DFT-r2SCAN gives AlRuTaV (F4̄3m, no. 216) a colour parameter L* of 78, a CIE a* of 2, a colour coordinate b* of -2 and a metric chroma C*_ab of 3. DFT-HSE06 gives Br₈Rb₆Sn (R3̄, no. 148) a calculated minimum direct energy gap of 4.35 eV, a calculated E_gap with SO coupling of 4.13 eV and a calculated lowest direct energy gap with spin–orbit effects of 4.21 eV.